Simulation summary

## orthorhombic Cu3Pt13 in Amm2, orthorhombic
r2SCAN results
distance between the nearest platinum and copper atoms: 2.68 angstrom
Pt–Pt nearest-neighbor distance: 2.70 angstrom
Cu–Cu nearest-neighbor distance: 2.71 angstrom

## orthorhombic ditungsten carbide
r2SCAN results
L*: 77
CIELAB a* (+ red, − green): 5
CIELAB yellow-blue coordinate b*: -1
C*_ab: 5